{"formula": "polar orthorhombic (Pca21) ZrO2 with Ta on 12.5% of the cation sites and N on 6.25% of the anion sites", "case": "stress-free, one quasi-random Zr28Ta4O60N4 cell, uniform polarization reversal with oxygen crossing the cation planes, through Pbcm", "xc": "r²SCAN", "remark": "the same calculation in r2SCAN+rVV10 missed its lab check; real films switch at far lower fields", "intrinsic coercive field from the path's steepest slope (forward) [MV/cm]": 14.6, "intrinsic coercive field from the path's steepest slope (backward) [MV/cm]": 13.6}
{"formula": "polar orthorhombic Hf0.5Zr0.5O2 with Ge substituting for 6.25% of the cations", "case": "stress-free cell, one SQS of composition Hf15Zr15Ge2O64, uniform +P to -P reversal, polar ↔ spacer layers", "xc": "GGA-PBEsol", "remark": "the same calculation in r2SCAN+rVV10 missed its lab check; another path to the same state is lower; real films switch at far lower fields", "intrinsic coercive field from the path's steepest slope (forward) [MV/cm]": 10.6, "intrinsic coercive field from the path's steepest slope (backward) [MV/cm]": 10.9}
{"formula": "polar orthorhombic Hf0.5Zr0.5O2 with Si substituting for 6.25% of the cations", "case": "cell relaxed to zero stress, single Hf15Zr15Si2O64 SQS, all units switched together via the tetragonal structure", "xc": "r2SCAN+rVV10", "remark": "this method missed its lab check; the path passes a structure below both polar states; the tetragonal structure is distorted; real films switch at far lower fields", "intrinsic coercive field from the path's steepest slope (forward) [MV/cm]": 26.1, "intrinsic coercive field from the path's steepest slope (backward) [MV/cm]": 10.0}
{"formula": "Li and B co-doped wurtzite ZnO (16.7% and 16.7% of cation sites, respectively)", "case": "unstressed, one Zn32Li8B8O48 SQS, uniform polarity inversion across the flat-layer hexagonal state", "xc": "r2SCAN+rVV10", "remark": "this method missed its lab check; real films switch at far lower fields", "intrinsic coercive field from the path's steepest slope (forward) [MV/cm]": 22.2, "intrinsic coercive field from the path's steepest slope (backward) [MV/cm]": 25.7}
{"formula": "polar orthorhombic (Pca21) ZrO2 with Ca on 3.12% of the cation sites and compensating vacancies on 1.56% of the O sites", "case": "(001) film at -1% biaxial strain, one quasi-random Zr31CaO63 cell, uniform polarization reversal with the polar and spacer layers swapping roles", "xc": "LDA", "remark": "the same calculation in r2SCAN+rVV10 missed its lab check; real films switch at far lower fields", "intrinsic coercive field from the path's steepest slope (forward) [MV/cm]": 9.2, "intrinsic coercive field from the path's steepest slope (backward) [MV/cm]": 6.2}
{"formula": "polar orthorhombic HfO2 (space group Pca2₁)", "case": "(111)-oriented film under -3% epitaxial (biaxial) strain, coherent polarization switching through the tetragonal phase", "xc": "GGA-PBEsol", "remark": "the same calculation in r2SCAN+rVV10 missed its lab check; the tetragonal structure is distorted; real films switch at far lower fields", "intrinsic coercive field from the path's steepest slope (forward) [MV/cm]": 13.9, "intrinsic coercive field from the path's steepest slope (backward) [MV/cm]": 13.9}
{"formula": "polar orthorhombic Hf0.5Zr0.5O2 with Ge substituting for 6.25% of the cations", "case": "(111) film, -2% biaxial strain, Hf15Zr15Ge2O64 SQS cell, homogeneous polarization switching with polar and spacer layers interchanged", "xc": "r²SCAN", "remark": "the same calculation in r2SCAN+rVV10 missed its lab check; real films switch at far lower fields", "intrinsic coercive field from the path's steepest slope (forward) [MV/cm]": 9.1, "intrinsic coercive field from the path's steepest slope (backward) [MV/cm]": 6.6}
{"formula": "polar orthorhombic (Pca21) Hf0.5Zr0.5O2 with Gd on 6.25% of the cation sites and compensating vacancies on 1.56% of the O sites", "case": "(001) film, -2% biaxial strain, Hf15Zr15Gd2O63 SQS cell, homogeneous polarization switching with polar and spacer layers interchanged", "xc": "LDA", "remark": "the same calculation in r2SCAN+rVV10 missed its lab check; real films switch at far lower fields", "intrinsic coercive field from the path's steepest slope (forward) [MV/cm]": 9.4, "intrinsic coercive field from the path's steepest slope (backward) [MV/cm]": 6.0}
{"formula": "Ce-doped o-ZrO2 (Pca2₁) at 12.5% of the cation sites, with the dopants layered in successive adjacent cation planes perpendicular to a", "case": "mechanically free, Zr28Ce4O64 cell, homogeneous polarization reversal along the pathway through the tetragonal polymorph", "xc": "LDA", "remark": "the same calculation in r2SCAN+rVV10 missed its lab check; real films switch at far lower fields", "intrinsic coercive field from the path's steepest slope (forward) [MV/cm]": 7.8, "intrinsic coercive field from the path's steepest slope (backward) [MV/cm]": 7.8}
{"formula": "wurtzite AlN with In on 50% of the cation sites", "case": "stress-free, one quasi-random Al24In24N48 cell, uniform polarization reversal through the layered hexagonal structure", "xc": "LDA", "remark": "the same calculation in r2SCAN+rVV10 missed its lab check; real films switch at far lower fields", "intrinsic coercive field from the path's steepest slope (forward) [MV/cm]": 33.1, "intrinsic coercive field from the path's steepest slope (backward) [MV/cm]": 33.2}
{"formula": "Zn and Si co-doped wurtzite Al0.75Sc0.25N (2.08% and 2.08% of cation sites, respectively)", "case": "unstressed, one Al34Sc12SiZnN48 SQS, uniform polarity inversion across the flat-layer hexagonal state", "xc": "GGA-PBEsol", "remark": "the same calculation in r2SCAN+rVV10 missed its lab check; real films switch at far lower fields", "intrinsic coercive field from the path's steepest slope (forward) [MV/cm]": 14.0, "intrinsic coercive field from the path's steepest slope (backward) [MV/cm]": 13.3}
{"formula": "La,Ta-codoped polar orthorhombic Hf0.5Zr0.5O2 (Pca2₁) with 3.12% La and 3.12% Ta on the cation sites", "case": "stress-free cell, one SQS of composition Hf15Zr15LaTaO64, uniform +P to -P reversal, polar ↔ spacer layers", "xc": "r²SCAN", "remark": "the same calculation in r2SCAN+rVV10 missed its lab check; another path to the same state is lower; real films switch at far lower fields", "intrinsic coercive field from the path's steepest slope (forward) [MV/cm]": 10.6, "intrinsic coercive field from the path's steepest slope (backward) [MV/cm]": 11.3}